HISS run on a Si dangling bond (backed by two O and one Si) near the interface of SiO2 on Si(001) (model 2), 0.9 Å into the amorphous SiO2 from interface 1, total charge 0, reaction: Si-H + NH3 → Si-NH2 + H2 (remark: one path at one site in one model; not checked against measurements) finished: initial-state energy relative to the isolated neutral passivated site and gas-phase NH3 = -0.05 eV, transition-state energy E_TS referenced to the isolated neutral passivated dangling bond and NH3(g) = 1.42 eV, E_final − [E(isolated neutral passivated site) + E(NH3, gas)] = 0.44 eV